DFT results

[PW6B95-D3(BJ)//ωB97X-D3(BJ)] reaction of Al(CH3)2Cl with CH3OH to form Al(CH3O)(CH3)2 and HCl in the gas phase: enthalpy change from reactants to products at 298 K = 29.8 kJ mol⁻¹